DFT results

wurtzite AlN (space group P63mc), Si on Al's site next to a vacancy of Al, charge +1, spin 3/2, about C1 symmetry, nucleus: Al with 4 N at 1.87 to 1.92 Å, 5.05 Å from the atom with the most spin
functional: HSE06 hybrid DFT
remark: the ground state is unsure; the isotropic part lacks core polarization
isotropic ²⁷Al hyperfine coupling a: -10.2 MHz
axial ²⁷Al hyperfine coupling b (A∥ = a + 2b): 0.41 MHz